TaSnSe4 in P-3m1; PBE; D(E) averaged from about 0.4 eV below to about 0.4 eV above EF: 0.316 states/eV per atom
hexagonal Laves phase zirconium dialuminide, neutral vacant zirconium site (VZr), 36-atom cell; optB88-vdW; D(E) averaged from about 0.4 eV below to about 0.4 eV above EF: 0.369 states/eV per atom
Ni5AuZn6 in Pmmm, substitutional cobalt impurity at the nickel site (CoNi) (next to 4 Ni and 8 Zn), 1 in 10; PBE; D(E) averaged from about 0.4 eV below to about 0.4 eV above EF: 0.404 states/eV per atom
ordered W0.25Mo0.75N in P-3m1, neutral vacant molybdenum site (VMo) (site 2 of 2), 32-atom cell; r2SCAN; D(E) averaged from about 0.4 eV below to about 0.4 eV above EF: 0.375 states/eV per atom
C15 CaIr2 in Fd-3m, neutral interstitial boron atom (B_i), 24-atom cell; PBE; D(E) averaged from about 0.4 eV below to about 0.4 eV above EF: 0.742 states/eV per atom
NbW3 in Cmmm, neutral W-on-Nb antisite, 36-atom cell; r2SCAN; D(E) averaged from about 0.4 eV below to about 0.4 eV above EF: 0.421 states/eV per atom
NbWSe4 in P-3m1, Bi substituting for Nb, 16.7% Bi; r²SCAN+rVV10; D(E) averaged from about 0.4 eV below to about 0.4 eV above EF: 0.313 states/eV per atom
WGeSi in Cm, Sb substituting for Ge (site 3 of 5), 6.67% Sb; PBE; D(E) averaged from about 0.4 eV below to about 0.4 eV above EF: 0.217 states/eV per atom
Se3S in Im-3m; PBEsol+D3(BJ); D(E) averaged from about 0.4 eV below to about 0.4 eV above EF: 0.476 states/eV per atom; G_VRH: 13.14 GPa; E_Hill: 37.63 GPa; ν_VRH: 0.432
ordered FeTe1.5Se0.5 in Pm; PBEsol; D(E) averaged from about 0.4 eV below to about 0.4 eV above EF: 0.303 states/eV per atom; alloy formation enthalpy from the Pnnm parent compounds FeTe2 and FeSe2: 30.92 meV atom⁻¹
YIn3N4 in Pm-3m, substitutional carbon impurity at the nitrogen site (CN) (next to 6 In), 12.5% C; r2SCAN; D(E) averaged from about 0.4 eV below to about 0.4 eV above EF: 0.256 states/eV per atom
B2 YZn; revPBE; D(E) averaged from about 0.4 eV below to about 0.4 eV above EF: 0.912 states/eV per atom
Ge3Si2C in P3m1, neutral vacant carbon site (VC), 24-atom cell; LDA; D(E) averaged from about 0.4 eV below to about 0.4 eV above EF: 0.205 states/eV per atom
MoSiC2 in P3m1, substitutional phosphorus impurity at the carbon site (PC) (site 4 of 6), 1 in 24; PBEsol; D(E) averaged from about 0.4 eV below to about 0.4 eV above EF: 0.457 states/eV per atom
Ga2NAs in P3m1, neutral vacant arsenic site (VAs), 36-atom cell; PBE; D(E) averaged from about 0.4 eV below to about 0.4 eV above EF: 0.144 states/eV per atom
MnRuAs in P-62m; LDA; D(E) averaged from about 0.4 eV below to about 0.4 eV above EF: 0.648 states/eV per atom; spin polarisation of the electronic states near the Fermi level: -24.84 %; maximum spin magnetic moment on a single atom: 3.637 μ_B